Relaxed structures from a DFT study of SiH2(NEt2)2 adsorbed on bare Pd(111)

They can include metastable forms and reference structures, such as a clean host or a free molecule. Learned potentials proposed many of the starting structures, and made any amorphous part.

A slab (C8H22N2Pd100Si), relaxed in r2SCAN+rVV10 with the first 50 atoms held:
133
Lattice="13.7546 0 0 -6.8773 11.9119 0 0 0 31" pbc="T T F"
Pd 0 1.589 5
Pd 2.751 1.589 5
Pd 5.502 1.589 5
Pd 8.253 1.589 5
Pd 11.004 1.589 5
Pd -1.375 3.971 5
Pd 1.376 3.971 5
Pd 4.127 3.971 5
Pd 6.878 3.971 5
Pd 9.629 3.971 5
Pd -2.751 6.354 5
Pd 0 6.354 5
Pd 2.751 6.354 5
Pd 5.502 6.354 5
Pd 8.253 6.354 5
Pd -4.126 8.736 5
Pd -1.375 8.736 5
Pd 1.376 8.736 5
Pd 4.127 8.736 5
Pd 6.878 8.736 5
Pd -5.502 11.118 5
Pd -2.751 11.118 5
Pd 0 11.118 5
Pd 2.751 11.118 5
Pd 5.502 11.118 5
Pd 1.376 0.795 7.246
Pd 4.127 0.795 7.246
Pd 6.878 0.795 7.246
Pd 9.629 0.795 7.246
Pd 12.38 0.795 7.246
Pd 0 3.177 7.246
Pd 2.751 3.177 7.246
Pd 5.502 3.177 7.246
Pd 8.253 3.177 7.246
Pd 11.004 3.177 7.246
Pd -1.375 5.559 7.246
Pd 1.376 5.559 7.246
Pd 4.127 5.559 7.246
Pd 6.878 5.559 7.246
Pd 9.629 5.559 7.246
Pd -2.751 7.942 7.246
Pd 0 7.942 7.246
Pd 2.751 7.942 7.246
Pd 5.502 7.942 7.246
Pd 8.253 7.942 7.246
Pd -4.126 10.324 7.246
Pd -1.375 10.324 7.246
Pd 1.376 10.324 7.246
Pd 4.127 10.324 7.246
Pd 6.878 10.324 7.246
Pd -1.353 2.377 9.467
Pd 1.396 2.373 9.477
Pd 4.143 2.375 9.479
Pd 6.892 2.373 9.468
Pd 9.648 2.396 9.491
Pd 0.02 4.753 9.47
Pd 2.77 4.758 9.475
Pd 5.52 4.759 9.477
Pd 8.283 4.752 9.521
Pd -4.101 7.129 9.517
Pd -1.372 7.123 9.495
Pd 1.395 7.137 9.471
Pd 4.153 7.133 9.48
Pd 6.91 7.128 9.508
Pd -5.49 9.52 9.474
Pd -2.734 9.524 9.464
Pd 0.023 9.515 9.464
Pd 2.776 9.514 9.472
Pd 5.526 9.512 9.478
Pd -6.862 11.902 9.473
Pd -4.111 11.904 9.478
Pd -1.354 11.902 9.474
Pd 1.4 11.901 9.464
Pd 4.146 11.899 9.46
Pd -2.745 4.768 9.565
Pd 8.271 1.53 11.715
Pd 11.059 1.534 11.694
Pd 0.051 1.556 11.734
Pd 2.79 1.57 11.746
Pd 5.527 1.56 11.738
Pd -1.294 3.929 11.732
Pd 1.428 3.947 11.736
Pd 4.152 3.947 11.741
Pd 6.871 3.925 11.719
Pd 0.07 6.334 11.725
Pd 2.791 6.335 11.734
Pd 1.424 8.715 11.736
Pd 4.156 8.718 11.732
Pd -4.094 8.768 11.707
Pd -1.305 8.752 11.703
Pd -5.467 11.112 11.74
Pd -2.713 11.118 11.731
Pd 0.045 11.101 11.728
Pd 2.791 11.085 11.727
Pd 5.541 11.09 11.727
Pd 5.511 6.319 11.785
Pd 6.911 8.744 11.783
Pd 9.655 3.884 11.874
Pd 8.305 6.324 11.852
Pd -2.664 6.383 11.886
H 6.834 7.174 12.596
Si 9.565 5.599 13.694
H 10.255 1.2 13.773
H -1.506 9.021 13.796
H 11.614 3.332 14.075
N 9.595 3.852 14.125
N -2.736 6.556 14.144
H -3.943 8.271 14.1
H 7.503 3.991 14.169
H -1.277 5.069 14.261
H 8.119 2.368 14.376
H -0.671 6.685 14.469
H 8.531 6.134 14.633
C 10.741 3.11 14.698
C 8.286 3.409 14.673
C -1.499 6.021 14.743
C -3.119 7.878 14.712
C 10.565 1.605 14.753
C -2.006 8.902 14.776
H 11.519 1.144 15.011
H -2.428 9.875 15.032
H 9.821 1.285 15.485
H -1.236 8.656 15.507
H 10.947 3.484 15.707
H -3.527 7.716 15.718
C 8.17 3.581 16.179
C -1.571 5.868 16.258
H 7.167 3.291 16.497
H 8.328 4.623 16.464
H -2.478 5.344 16.565
H -0.71 5.294 16.606
H 8.883 2.96 16.723
H -1.556 6.831 16.769

A slab (C8H22N2Pd100Si), relaxed in r2SCAN+rVV10 with the first 50 atoms held:
133
Lattice="13.7546 0 0 -6.8773 11.9119 0 0 0 31" pbc="T T F"
Pd 0 1.589 5
Pd 2.751 1.589 5
Pd 5.502 1.589 5
Pd 8.253 1.589 5
Pd 11.004 1.589 5
Pd -1.375 3.971 5
Pd 1.376 3.971 5
Pd 4.127 3.971 5
Pd 6.878 3.971 5
Pd 9.629 3.971 5
Pd -2.751 6.354 5
Pd 0 6.354 5
Pd 2.751 6.354 5
Pd 5.502 6.354 5
Pd 8.253 6.354 5
Pd -4.126 8.736 5
Pd -1.375 8.736 5
Pd 1.376 8.736 5
Pd 4.127 8.736 5
Pd 6.878 8.736 5
Pd -5.502 11.118 5
Pd -2.751 11.118 5
Pd 0 11.118 5
Pd 2.751 11.118 5
Pd 5.502 11.118 5
Pd 1.376 0.795 7.246
Pd 4.127 0.795 7.246
Pd 6.878 0.795 7.246
Pd 9.629 0.795 7.246
Pd 12.38 0.795 7.246
Pd 0 3.177 7.246
Pd 2.751 3.177 7.246
Pd 5.502 3.177 7.246
Pd 8.253 3.177 7.246
Pd 11.004 3.177 7.246
Pd -1.375 5.559 7.246
Pd 1.376 5.559 7.246
Pd 4.127 5.559 7.246
Pd 6.878 5.559 7.246
Pd 9.629 5.559 7.246
Pd -2.751 7.942 7.246
Pd 0 7.942 7.246
Pd 2.751 7.942 7.246
Pd 5.502 7.942 7.246
Pd 8.253 7.942 7.246
Pd -4.126 10.324 7.246
Pd -1.375 10.324 7.246
Pd 1.376 10.324 7.246
Pd 4.127 10.324 7.246
Pd 6.878 10.324 7.246
Pd -1.357 2.37 9.478
Pd 1.395 2.371 9.479
Pd 4.146 2.372 9.48
Pd 6.896 2.372 9.481
Pd 9.644 2.374 9.48
Pd -2.732 4.751 9.476
Pd 0.02 4.755 9.472
Pd 2.77 4.756 9.478
Pd 5.52 4.753 9.478
Pd 8.273 4.758 9.491
Pd -4.114 7.134 9.478
Pd -1.358 7.137 9.475
Pd 1.395 7.14 9.478
Pd 4.143 7.139 9.477
Pd 6.893 7.137 9.476
Pd -5.481 9.518 9.482
Pd -2.737 9.516 9.484
Pd 0.017 9.52 9.479
Pd 2.767 9.522 9.478
Pd 5.517 9.52 9.474
Pd -6.859 11.9 9.479
Pd -4.107 11.902 9.48
Pd -1.357 11.9 9.48
Pd 1.393 11.902 9.48
Pd 4.142 11.901 9.477
Pd 0.045 1.562 11.74
Pd 2.792 1.563 11.742
Pd 5.54 1.562 11.743
Pd 8.288 1.559 11.742
Pd 11.045 1.551 11.736
Pd -1.325 3.943 11.729
Pd 1.424 3.945 11.735
Pd 4.162 3.944 11.741
Pd 6.901 3.938 11.744
Pd 9.665 3.945 11.749
Pd -2.705 6.331 11.727
Pd 0.047 6.335 11.732
Pd 2.788 6.33 11.741
Pd 5.525 6.328 11.733
Pd -4.084 8.712 11.749
Pd -1.324 8.715 11.742
Pd 1.417 8.716 11.743
Pd 4.154 8.714 11.738
Pd 6.898 8.727 11.725
Pd -5.462 11.1 11.74
Pd -2.708 11.098 11.742
Pd 0.038 11.094 11.745
Pd 2.786 11.093 11.744
Pd 5.538 11.098 11.739
Pd 8.272 6.325 11.756
H 10.211 3.995 13.718
H -3.854 8.001 13.656
H 7.897 6.693 13.755
H -1.149 3.671 13.983
H -0.956 5.427 14.214
H 7.294 9.06 14.193
H 9.42 1.737 14.343
H 5.905 8.003 14.457
H -1.921 9.082 14.634
C -0.872 4.454 14.711
H 11.091 1.964 14.849
C 9.89 3.783 14.786
H 8.824 4.038 14.81
C 7.781 7.031 14.838
C -3.871 8.225 14.777
C 6.895 8.266 14.838
H -4.363 9.198 14.86
C 10.065 2.293 15.033
H 0.177 4.287 14.964
H -1.898 7.386 15.111
C -2.434 8.331 15.241
H 7.271 6.209 15.345
N 9.091 7.203 15.417
N 10.59 4.651 15.703
H 6.786 8.669 15.849
C -1.754 4.381 15.951
H 9.791 2.031 16.058
H -2.368 8.63 16.288
H -1.636 3.395 16.417
Si 9.721 5.943 16.438
H -1.404 5.112 16.684
H 8.484 5.394 17.042
H -3.111 6.521 17.437

A slab (C8H22N2Pd100Si), relaxed in r2SCAN+rVV10 with the first 50 atoms held:
133
Lattice="13.7546 0 0 -6.8773 11.9119 0 0 0 31" pbc="T T F"
Pd 0 1.589 5
Pd 2.751 1.589 5
Pd 5.502 1.589 5
Pd 8.253 1.589 5
Pd 11.004 1.589 5
Pd -1.375 3.971 5
Pd 1.376 3.971 5
Pd 4.127 3.971 5
Pd 6.878 3.971 5
Pd 9.629 3.971 5
Pd -2.751 6.354 5
Pd 0 6.354 5
Pd 2.751 6.354 5
Pd 5.502 6.354 5
Pd 8.253 6.354 5
Pd -4.126 8.736 5
Pd -1.375 8.736 5
Pd 1.376 8.736 5
Pd 4.127 8.736 5
Pd 6.878 8.736 5
Pd -5.502 11.118 5
Pd -2.751 11.118 5
Pd 0 11.118 5
Pd 2.751 11.118 5
Pd 5.502 11.118 5
Pd 1.376 0.795 7.246
Pd 4.127 0.795 7.246
Pd 6.878 0.795 7.246
Pd 9.629 0.795 7.246
Pd 12.38 0.795 7.246
Pd 0 3.177 7.246
Pd 2.751 3.177 7.246
Pd 5.502 3.177 7.246
Pd 8.253 3.177 7.246
Pd 11.004 3.177 7.246
Pd -1.375 5.559 7.246
Pd 1.376 5.559 7.246
Pd 4.127 5.559 7.246
Pd 6.878 5.559 7.246
Pd 9.629 5.559 7.246
Pd -2.751 7.942 7.246
Pd 0 7.942 7.246
Pd 2.751 7.942 7.246
Pd 5.502 7.942 7.246
Pd 8.253 7.942 7.246
Pd -4.126 10.324 7.246
Pd -1.375 10.324 7.246
Pd 1.376 10.324 7.246
Pd 4.127 10.324 7.246
Pd 6.878 10.324 7.246
Pd -1.355 2.38 9.472
Pd 1.393 2.375 9.473
Pd 4.147 2.372 9.477
Pd 6.899 2.375 9.479
Pd 9.65 2.379 9.477
Pd -2.732 4.767 9.49
Pd 0.023 4.767 9.493
Pd 2.775 4.753 9.481
Pd 5.524 4.756 9.477
Pd 8.274 4.761 9.484
Pd -4.109 7.141 9.494
Pd -1.344 7.139 9.517
Pd 1.396 7.132 9.49
Pd 4.147 7.14 9.475
Pd 6.899 7.141 9.479
Pd -5.477 9.523 9.477
Pd -2.718 9.508 9.514
Pd 0.007 9.515 9.504
Pd 2.77 9.525 9.466
Pd 5.523 9.526 9.472
Pd -6.857 11.905 9.476
Pd -4.106 11.898 9.472
Pd -1.357 11.903 9.476
Pd 1.395 11.904 9.473
Pd 4.149 11.908 9.474
Pd 0.038 1.564 11.738
Pd 2.794 1.565 11.731
Pd 5.549 1.577 11.741
Pd 8.294 1.569 11.742
Pd 11.044 1.565 11.741
Pd -1.338 3.921 11.722
Pd 1.448 3.906 11.738
Pd 4.181 3.946 11.738
Pd 6.915 3.945 11.743
Pd 9.658 3.933 11.741
Pd 2.846 6.332 11.741
Pd 5.547 6.337 11.734
Pd 1.47 8.747 11.713
Pd 4.18 8.729 11.733
Pd 6.893 8.733 11.731
Pd -5.478 11.112 11.738
Pd -2.73 11.139 11.734
Pd 0.055 11.128 11.732
Pd 2.804 11.118 11.736
Pd 5.54 11.11 11.74
Pd -2.734 6.34 11.802
Pd 0.129 6.303 11.803
Pd 8.241 6.323 11.784
Pd -4.135 8.755 11.774
Pd -1.335 8.779 11.846
H 9.589 7.142 12.586
H 0.392 6.361 13.442
Si -1.314 6.674 13.558
H -2.269 10.946 13.922
H 9.716 4.437 14.044
H 0.828 8.479 14.019
N -1.267 8.405 14.062
H -3.334 8.641 14.234
H -0.025 4.393 14.393
H -1.536 3.51 14.466
H 0.06 9.971 14.511
C 0.018 8.885 14.638
C -2.441 8.962 14.782
N -1.665 5.593 14.851
C -2.446 10.473 14.905
C -0.961 4.312 14.955
C 9.845 4.488 15.137
H -3.466 6.573 15.228
H -3.424 10.803 15.257
H 10.215 3.52 15.477
C -2.979 5.637 15.506
H 8.86 4.651 15.578
H -1.689 10.848 15.595
H -2.487 8.515 15.783
C 0.235 8.49 16.091
H 0.159 7.409 16.217
H -0.073 3.001 16.405
C -0.651 3.926 16.393
H 1.234 8.804 16.399
H -2.841 5.667 16.595
H -0.484 8.965 16.76
H -0.067 4.705 16.887
H -1.558 3.757 16.976

A slab (C8H22N2Pd100Si), relaxed in r2SCAN+rVV10 with the first 50 atoms held:
133
Lattice="13.7546 0 0 -6.8773 11.9119 0 0 0 31" pbc="T T F"
Pd 0 1.589 5
Pd 2.751 1.589 5
Pd 5.502 1.589 5
Pd 8.253 1.589 5
Pd 11.004 1.589 5
Pd -1.375 3.971 5
Pd 1.376 3.971 5
Pd 4.127 3.971 5
Pd 6.878 3.971 5
Pd 9.629 3.971 5
Pd -2.751 6.354 5
Pd 0 6.354 5
Pd 2.751 6.354 5
Pd 5.502 6.354 5
Pd 8.253 6.354 5
Pd -4.126 8.736 5
Pd -1.375 8.736 5
Pd 1.376 8.736 5
Pd 4.127 8.736 5
Pd 6.878 8.736 5
Pd -5.502 11.118 5
Pd -2.751 11.118 5
Pd 0 11.118 5
Pd 2.751 11.118 5
Pd 5.502 11.118 5
Pd 1.376 0.795 7.246
Pd 4.127 0.795 7.246
Pd 6.878 0.795 7.246
Pd 9.629 0.795 7.246
Pd 12.38 0.795 7.246
Pd 0 3.177 7.246
Pd 2.751 3.177 7.246
Pd 5.502 3.177 7.246
Pd 8.253 3.177 7.246
Pd 11.004 3.177 7.246
Pd -1.375 5.559 7.246
Pd 1.376 5.559 7.246
Pd 4.127 5.559 7.246
Pd 6.878 5.559 7.246
Pd 9.629 5.559 7.246
Pd -2.751 7.942 7.246
Pd 0 7.942 7.246
Pd 2.751 7.942 7.246
Pd 5.502 7.942 7.246
Pd 8.253 7.942 7.246
Pd -4.126 10.324 7.246
Pd -1.375 10.324 7.246
Pd 1.376 10.324 7.246
Pd 4.127 10.324 7.246
Pd 6.878 10.324 7.246
Pd -1.368 2.37 9.463
Pd 1.389 2.369 9.471
Pd 4.146 2.374 9.479
Pd 6.897 2.371 9.476
Pd 9.642 2.372 9.472
Pd -2.737 4.776 9.496
Pd 0.021 4.753 9.463
Pd 2.772 4.754 9.476
Pd 5.519 4.753 9.477
Pd 8.268 4.757 9.473
Pd -1.368 7.133 9.52
Pd 1.397 7.14 9.473
Pd 4.145 7.14 9.472
Pd 6.898 7.132 9.469
Pd -5.467 9.51 9.49
Pd -2.743 9.51 9.52
Pd 0 9.509 9.509
Pd 2.757 9.518 9.479
Pd 5.516 9.52 9.463
Pd -6.868 11.896 9.463
Pd -4.109 11.906 9.467
Pd -1.357 11.902 9.476
Pd 1.382 11.896 9.482
Pd 4.132 11.899 9.471
Pd -4.091 7.145 9.564
Pd 0.031 1.56 11.724
Pd 2.782 1.582 11.734
Pd 5.539 1.58 11.739
Pd 8.284 1.561 11.739
Pd 11.029 1.555 11.736
Pd -1.324 3.899 11.703
Pd 1.428 3.936 11.729
Pd 4.165 3.946 11.744
Pd 6.902 3.939 11.738
Pd 9.649 3.92 11.723
Pd 0.081 6.304 11.709
Pd 2.8 6.324 11.734
Pd 5.523 6.326 11.732
Pd 8.247 6.308 11.737
Pd 4.15 8.716 11.726
Pd 6.873 8.717 11.696
Pd -5.496 11.135 11.713
Pd -2.723 11.147 11.716
Pd 2.787 11.099 11.732
Pd 5.52 11.101 11.729
Pd 1.435 8.694 11.783
Pd 0.024 11.123 11.784
Pd -2.7 6.261 11.886
Pd -1.363 8.702 11.851
Pd -4.151 8.76 11.876
H 0.126 9.554 12.592
Si -2.628 7.983 13.691
H -1.074 3.92 13.801
H 7 9.652 13.77
N -2.557 6.242 14.139
H -0.465 6.393 14.119
H 8.129 7.404 14.129
N -4.136 8.863 14.129
H -2.923 10.574 14.146
H 9.17 5.763 14.232
H 10.235 4.407 14.447
H -4.628 10.901 14.357
H -1.628 8.587 14.625
C 10.094 5.458 14.724
C -1.232 5.888 14.722
C 8.395 8.28 14.725
C -3.827 10.218 14.658
C -0.93 4.407 14.785
C 7.199 9.212 14.764
H 0.117 4.265 15.055
H 6.314 8.645 15.053
H -1.549 3.871 15.505
H 7.32 10.039 15.466
H -1.173 6.319 15.731
H 8.615 7.94 15.743
C 9.983 5.594 16.238
C -3.612 10.247 16.164
H -3.746 6.64 16.549
H -2.813 9.563 16.456
H -3.321 11.255 16.464
H 9.04 5.16 16.573
H -4.515 9.983 16.715
H 10.79 5.074 16.756

A slab (C8H22N2Pd100Si), relaxed in r2SCAN+rVV10 with the first 50 atoms held:
133
Lattice="13.7546 0 0 -6.8773 11.9119 0 0 0 31" pbc="T T F"
Pd 0 1.589 5
Pd 2.751 1.589 5
Pd 5.502 1.589 5
Pd 8.253 1.589 5
Pd 11.004 1.589 5
Pd -1.375 3.971 5
Pd 1.376 3.971 5
Pd 4.127 3.971 5
Pd 6.878 3.971 5
Pd 9.629 3.971 5
Pd -2.751 6.354 5
Pd 0 6.354 5
Pd 2.751 6.354 5
Pd 5.502 6.354 5
Pd 8.253 6.354 5
Pd -4.126 8.736 5
Pd -1.375 8.736 5
Pd 1.376 8.736 5
Pd 4.127 8.736 5
Pd 6.878 8.736 5
Pd -5.502 11.118 5
Pd -2.751 11.118 5
Pd 0 11.118 5
Pd 2.751 11.118 5
Pd 5.502 11.118 5
Pd 1.376 0.795 7.246
Pd 4.127 0.795 7.246
Pd 6.878 0.795 7.246
Pd 9.629 0.795 7.246
Pd 12.38 0.795 7.246
Pd 0 3.177 7.246
Pd 2.751 3.177 7.246
Pd 5.502 3.177 7.246
Pd 8.253 3.177 7.246
Pd 11.004 3.177 7.246
Pd -1.375 5.559 7.246
Pd 1.376 5.559 7.246
Pd 4.127 5.559 7.246
Pd 6.878 5.559 7.246
Pd 9.629 5.559 7.246
Pd -2.751 7.942 7.246
Pd 0 7.942 7.246
Pd 2.751 7.942 7.246
Pd 5.502 7.942 7.246
Pd 8.253 7.942 7.246
Pd -4.126 10.324 7.246
Pd -1.375 10.324 7.246
Pd 1.376 10.324 7.246
Pd 4.127 10.324 7.246
Pd 6.878 10.324 7.246
Pd -1.36 2.387 9.506
Pd 1.394 2.37 9.474
Pd 4.143 2.372 9.476
Pd 6.892 2.367 9.48
Pd 9.641 2.377 9.492
Pd -2.741 4.75 9.517
Pd 0.001 4.742 9.502
Pd 8.277 4.746 9.502
Pd 2.766 4.756 9.471
Pd 5.522 4.751 9.473
Pd -4.113 7.135 9.494
Pd -1.363 7.133 9.492
Pd 1.393 7.132 9.467
Pd 4.146 7.136 9.475
Pd 6.898 7.131 9.472
Pd -5.478 9.513 9.483
Pd -2.732 9.514 9.494
Pd 0.014 9.51 9.483
Pd 2.768 9.515 9.472
Pd 5.52 9.515 9.472
Pd -6.86 11.9 9.472
Pd -4.108 11.899 9.477
Pd -1.359 11.897 9.477
Pd 1.392 11.898 9.476
Pd 4.144 11.901 9.466
Pd 0.049 1.542 11.722
Pd 8.261 1.52 11.743
Pd 11.04 1.506 11.722
Pd 2.789 1.562 11.738
Pd 5.526 1.558 11.74
Pd 1.445 3.946 11.73
Pd 4.153 3.945 11.733
Pd 6.856 3.935 11.742
Pd 0.08 6.347 11.717
Pd 2.799 6.334 11.736
Pd 5.523 6.33 11.73
Pd 8.251 6.344 11.746
Pd 1.427 8.715 11.735
Pd 4.162 8.71 11.739
Pd 6.9 8.721 11.729
Pd -5.467 11.097 11.733
Pd -2.719 11.114 11.746
Pd 0.033 11.089 11.736
Pd 2.785 11.075 11.734
Pd 5.539 11.077 11.732
Pd -1.297 3.935 11.842
Pd 9.598 3.882 11.81
Pd -2.703 6.342 11.791
Pd -4.125 8.746 11.781
Pd -1.302 8.74 11.778
H -2.715 7.996 12.574
H 9.599 3.598 13.457
Si 10.596 4.997 13.577
H 7.33 6.457 13.809
H 0.002 1.95 13.874
N -1.607 4.183 14.035
H -0.578 6.003 14.065
H 11.273 2.295 14.221
H 0.436 4.599 14.334
C -0.531 5.043 14.598
H -4.09 7.861 14.733
C 12.016 2.892 14.759
C -0.451 2.102 14.871
H 8.235 4.386 14.893
N 9.803 5.755 14.908
C 7.35 6.338 14.91
H -2.489 7.238 15.02
H 6.374 5.95 15.209
H 13.09 1.116 15.285
C 8.449 5.37 15.318
C -3.536 7.104 15.31
H 7.472 7.333 15.34
H 0.299 2.584 15.499
H 11.609 3.091 15.759
C -0.617 5.271 16.101
H 8.438 5.242 16.408
H -1.611 5.602 16.396
H 0.101 6.044 16.381
H -0.375 4.372 16.669
C -3.697 7.378 16.798
H -3.267 8.352 17.035
H 9.009 7.4 17.095
H -3.193 6.624 17.405

A slab (C8H22N2Pd100Si), relaxed in r2SCAN+rVV10 with the first 50 atoms held:
133
Lattice="13.7546 0 0 -6.8773 11.9119 0 0 0 31" pbc="T T F"
Pd 0 1.589 5
Pd 2.751 1.589 5
Pd 5.502 1.589 5
Pd 8.253 1.589 5
Pd 11.004 1.589 5
Pd -1.375 3.971 5
Pd 1.376 3.971 5
Pd 4.127 3.971 5
Pd 6.878 3.971 5
Pd 9.629 3.971 5
Pd -2.751 6.354 5
Pd 0 6.354 5
Pd 2.751 6.354 5
Pd 5.502 6.354 5
Pd 8.253 6.354 5
Pd -4.126 8.736 5
Pd -1.375 8.736 5
Pd 1.376 8.736 5
Pd 4.127 8.736 5
Pd 6.878 8.736 5
Pd -5.502 11.118 5
Pd -2.751 11.118 5
Pd 0 11.118 5
Pd 2.751 11.118 5
Pd 5.502 11.118 5
Pd 1.376 0.795 7.246
Pd 4.127 0.795 7.246
Pd 6.878 0.795 7.246
Pd 9.629 0.795 7.246
Pd 12.38 0.795 7.246
Pd 0 3.177 7.246
Pd 2.751 3.177 7.246
Pd 5.502 3.177 7.246
Pd 8.253 3.177 7.246
Pd 11.004 3.177 7.246
Pd -1.375 5.559 7.246
Pd 1.376 5.559 7.246
Pd 4.127 5.559 7.246
Pd 6.878 5.559 7.246
Pd 9.629 5.559 7.246
Pd -2.751 7.942 7.246
Pd 0 7.942 7.246
Pd 2.751 7.942 7.246
Pd 5.502 7.942 7.246
Pd 8.253 7.942 7.246
Pd -4.126 10.324 7.246
Pd -1.375 10.324 7.246
Pd 1.376 10.324 7.246
Pd 4.127 10.324 7.246
Pd 6.878 10.324 7.246
Pd -1.355 2.372 9.483
Pd 1.394 2.37 9.477
Pd 4.143 2.37 9.478
Pd 6.89 2.37 9.471
Pd 9.642 2.394 9.514
Pd 11.015 4.74 9.508
Pd 0.016 4.755 9.485
Pd 2.766 4.757 9.473
Pd 5.515 4.758 9.473
Pd 8.276 4.757 9.51
Pd -4.114 7.125 9.511
Pd -1.369 7.131 9.493
Pd 1.383 7.136 9.48
Pd 4.142 7.139 9.474
Pd 6.902 7.132 9.496
Pd -5.488 9.519 9.476
Pd -2.737 9.516 9.474
Pd 0.011 9.516 9.477
Pd 2.76 9.518 9.475
Pd 5.513 9.517 9.471
Pd -6.864 11.901 9.474
Pd -4.109 11.9 9.478
Pd -1.358 11.899 9.476
Pd 1.391 11.903 9.473
Pd 4.136 11.907 9.469
Pd 0.052 1.549 11.739
Pd 5.524 1.549 11.74
Pd 8.27 1.534 11.735
Pd 11.052 1.521 11.732
Pd 2.789 1.558 11.743
Pd 1.438 3.932 11.739
Pd 4.15 3.942 11.734
Pd 6.866 3.922 11.708
Pd 2.781 6.332 11.73
Pd 5.48 6.344 11.741
Pd -1.337 8.731 11.744
Pd 1.408 8.72 11.741
Pd 4.141 8.722 11.739
Pd -4.091 8.753 11.726
Pd 6.869 8.762 11.74
Pd -5.471 11.102 11.737
Pd -2.717 11.103 11.74
Pd 0.032 11.093 11.739
Pd 2.776 11.086 11.737
Pd 5.529 11.099 11.729
Pd -1.299 3.9 11.759
Pd -2.704 6.326 11.794
Pd 0.084 6.345 11.766
Pd 8.19 6.38 11.807
Pd 9.655 3.88 11.851
H -1.277 5.519 12.566
H 7.932 6.309 13.447
Si 9.636 5.992 13.557
H 10.6 1.725 13.928
H 7.493 4.189 14.02
H -1.378 8.21 14.009
N 9.588 4.263 14.064
H -2.1 4.032 14.236
H 8.348 8.272 14.41
H -3.894 9.156 14.436
H 8.262 2.698 14.517
C 8.303 3.784 14.641
C 10.763 3.71 14.785
N -3.758 7.077 14.846
C 10.771 2.2 14.91
C -4.459 8.36 14.948
C -1.507 8.178 15.104
H -1.956 6.095 15.218
H 11.748 1.873 15.267
H -1.877 9.152 15.427
C -2.438 7.036 15.49
H -0.522 8.022 15.548
H 10.012 1.824 15.597
H 10.808 4.159 15.785
C 8.084 4.182 16.093
H 8.158 5.264 16.216
H 7.086 3.867 16.401
C -4.737 8.767 16.388
H -5.319 9.69 16.396
H -2.569 7.018 16.58
H 8.804 3.71 16.763
H 8.447 7.994 16.907
H -3.818 8.949 16.947

The free adsorbate (C8H22N2Si), relaxed in r2SCAN+rVV10:
33
C8H22N2Si
Si -0.342 0.064 1.229
H 0.54 0.677 2.257
H -1.533 -0.533 1.899
C 1.07 2.447 -0.26
C -0.215 1.889 -0.848
N -1.039 1.182 0.13
C -2.463 1.191 -0.181
C -3.157 2.49 0.21
H 0.853 3.131 0.562
H 1.714 1.652 0.122
H 1.631 2.987 -1.025
H -0.801 2.717 -1.257
H 0.026 1.23 -1.698
H -2.605 1.004 -1.256
H -2.942 0.36 0.343
H -2.694 3.352 -0.274
H -3.097 2.639 1.289
H -4.21 2.471 -0.08
C -0.148 -3.293 -0.36
C 0.126 -1.828 -0.684
N 0.676 -1.062 0.426
C 1.969 -1.49 0.937
C 3.075 -1.468 -0.111
H -0.815 -3.378 0.5
H 0.773 -3.83 -0.127
H -0.615 -3.793 -1.21
H 0.791 -1.764 -1.555
H -0.808 -1.343 -0.988
H 2.235 -0.816 1.756
H 1.913 -2.496 1.377
H 2.905 -2.204 -0.898
H 3.146 -0.483 -0.578
H 4.036 -1.701 0.351
